Be migration by the vacancy mechanism in MoP (space group P-6m2) (on P's site, paired with a vacancy of P) was studied in PBEsol on r2SCAN geometries (remark: not checked against measurements), where its vacancy–solute binding energy, positive for attraction equals -0.08 eV.
Within r²SCAN, vacancy-mediated migration of Mn in ScAl intermetallic (space group #221) (occupying the Sc lattice site, associated with a missing Sc atom) (remark: not checked against measurements) is found to have a vacancy–solute binding energy, positive for attraction of 0.14 eV.
Vacancy-mediated migration of Cu in RhAl (rhodium aluminide) (space group #221) (occupying the Al lattice site, associated with a missing Al atom) was studied in RPBE on r2SCAN geometries (remark: not checked against measurements), where its vacancy–solute binding energy, positive for attraction equals -0.14 eV.
Within PBEsol on r2SCAN geometries, Mg migration by the vacancy mechanism in ZrN (space group Fm-3m) (on Zr's site, paired with a vacancy of Zr) (remark: not checked against measurements) is found to have a vacancy–solute binding energy, positive for attraction of 0.05 eV.